Crystal & Symmetry & Theory & Remark & Result & expt. \\
\hline
cubic MnAg₇ & Fm3̄m & DFT (r2SCAN) & - & formation energy per atom 0.04 eV per atom & - \\
monoclinic LiBaBO₃ & P2₁/c & hybrid DFT (HSE06) & - & calculated energy band gap 6.15 eV & - \\
NiMn2V3(PO4)6 & R3 & r2SCAN+U & - & electron mass m* in the basal (ab) plane 34 m0; electron mass parallel to the c-axis 21 m0 & - \\
cubic LuScNi₄ & F4̄3m & DFT (r2SCAN) & - & real part of the relative permittivity at 633 nm -17; absorptive part ε2 of the complex permittivity for 633 nm light 27 & - \\
cubic CaLaAgZn & F4̄3m & DFT (r2SCAN) & - & per-atom electron population of the occupied Zn(3d) states 10; occupied Zn 3d band center relative to the Fermi level -7.16 eV & - \\
BaLaSb2Se6 & P21/c & r2SCAN+rVV10 & - & effective mass of electrons 0.52 m0 & - \\
V2Pd9Sb & P4/mmm & DFT (r2SCAN) & - & V-projected spin moment magnitude from a calculation with spin-orbit coupling 1.85 Bohr magnetons & - \\
orthorhombic AuAsTe & Ima2 & r2SCAN+rVV10 & - & DOS(EF) 0.31 per eV per atom & - \\
cubic Mo₃PdN & Pm3̄m & DFT (r2SCAN) & - & wavelength of the dip in reflectivity 620 nm; dip reflectivity R_dip 56 % & - \\
orthorhombic CsSmGeS₄ & P2₁2₁2₁ & r2SCAN+rVV10 & 4f levels left out & energy above the hull (EAH) 0.0 meV atom⁻¹; theoretical density 4.15 g/cc & density 4.12 g/cm³ (orthorhombic, calculated from X-ray cell) \\
hexagonal Ta₄Rh₃Pd₉ & P6̄m2 & DFT (r2SCAN) & - & interband contribution to ε2 at 3 eV 31; interband contribution to ε2 at 5 eV 10 & - \\
orthorhombic Cs₂CN₂ & Immm & r2SCAN+rVV10 & - & cesium electric field gradient (Vzz) 7.20 ×10²¹ V/m²; η of the EFG at Cs 0.49; absolute value of eQV_zz/h at the cesium nucleus 0.597 MHz; highest Cs NQR frequency 0.125 MHz; carbon electric field gradient (Vzz) -3.77 ×10²¹ V/m²; η of the EFG at C 0.03 & - \\
Mg2Te2O7 & Cm & DFT (r2SCAN) & - & effective mass of electrons 1.30 m0 & - \\
triclinic LuMoO₄Br & P1̄ & DFT (r2SCAN) & - & first-order pressure coefficient of the electronic gap -10.9 meV/GPa; calculated volumetric deformation potential of the energy gap 0.67 eV; calculated direct band gap deformation potential ∂Eg,dir/∂ln V 0.75 eV; bulk modulus 61.8 GPa & - \\
hexagonal Zr₅CBi₃ & P6₃/mcm & DFT (r2SCAN) & - & unscreened Drude plasma energy 2.39 eV; lowest unscreened intraband plasma energy over electric-field directions 1.74 eV; lowest-energy plasmon 17.43 eV; fraction of incident sunlight absorbed by an opaque specimen 46 %; luminous transmittance of a 10 nm thick film 22 %; width of the hyperbolic region 0.00 eV & - \\
C15H16INO3 & P21 & r2SCAN+rVV10 & - & average net Bader charge per C atom 0.25 e; average net Bader charge per H atom 0.06 e; average net Bader charge per O atom -1.19 e; average net Bader charge per N atom -1.26 e; average net Bader charge per I atom 0.10 e & - \\